Calculated properties

[PET-OMat-S (machine-learned potential)] CuZr2Si4 (Cmcm): formation energy = -0.58 eV/atom
[LDA] NaCl-type neptunium monotelluride: formation energy = -0.16 eV/atom
[PET-OMat-S (machine-learned potential)] Nb3Ge2 (P4/mbm): formation energy = -0.43 eV/atom
[PET-MAD-S 1.6 (machine-learned potential)] Ca3PtAl3Sn2 (P-62m): formation energy = -0.73 eV/atom
[MACE-MPA-0 (machine-learned potential)] Sn2GaAg (P4/mmm): formation energy = 0.04 eV/atom
[optB88-vdW] IrSnS4 (P2/m), sheet, 1 layer (remark: doubtful: it includes the strain energy of another functional's geometry): formation energy = -0.38 eV/atom
[r²SCAN+D3(BJ)] B5As3Sb2 (C2): formation energy = 0.09 eV/atom
[PBEsol] manganese selenate (Cmcm): formation energy = -0.97 eV/atom
[rVV10] Ga3CuAsPTe2 (I212121) (remark: doubtful: it includes the strain energy of another functional's geometry): formation energy = -0.26 eV/atom
[r²SCAN] Zn4Ag3CuHf4Mg4 (P-43m): formation energy = -0.13 eV/atom
[LDA] NbGeTe4 (Cmc21), 2D sheet, 1 layer thick (remark: doubtful: it includes the strain energy of another functional's geometry): formation energy = -0.17 eV/atom
[rSCAN] Mo2Nb (Fd-3m) (remark: doubtful: it includes the strain energy of another functional's geometry): formation energy = 0.09 eV/atom